Calculated properties

- hexagonal close-packed Ta: PET-OMAD-S (machine-learned potential) ΔE relative to P42/mnm 239.6 meV/atom
- MgO [Fm-3m]: DFT-PBE (remark: doubtful: it includes the strain energy of another functional's geometry) ΔE relative to P42/mnm -88.65 meV/atom
- wurtzite ZnO [P63mc]: DFT-PBEsol (remark: doubtful: it includes the strain energy of another functional's geometry) ΔE relative to P42/mnm -30.95 meV/atom